DFT results

trigonal SSeZr (P3m1, no. 156) by PBE+D3(BJ) => harmonic mean of the directional hole effective masses 0.320 m0, G_Hill 27.46 GPa, Hill-averaged Young's modulus 66.68 GPa, C11 125.0 GPa, C12 25.32 GPa
TiSiO4 (Cmmm), -1% uniaxial strain along [001] by PBE (remark: doubtful) => average ε∞ 5.749
rhombohedral N2SiZn (R3m, no. 160) by PBE+D3(BJ) => C13 91.69 GPa, C33 369.6 GPa, C44 75.04 GPa
K2SrH2Br2 (P4/mmm), at 4 GPa by PBE+D3 => cell volume per atom 26.3 Å³/atom